Simulation summary

O<sub>2</sub> as a molecular interstitial in an amorphous InGaZnO<sub>4</sub> model obtained by cooling at 270 K ps⁻¹ (at a site beside a void where it rests at charge 0 as a triplet O2 molecule, with O bonded to no metal, and O bonded to no metal) was studied in DFT-HSE06 (remark: a learned potential made the glass; not checked against measurements, and a related check on crystals missed; one site in one model; includes a lasting rearrangement of the glass), where its defect correlation energy U_eff equals 0.20 eV.